Calculations on a (100)-oriented Ru2CoNiAl4 surface [I4/mmm, tetragonal] (6.2 Å film) with HISS yield an electron work function of 4.80 eV.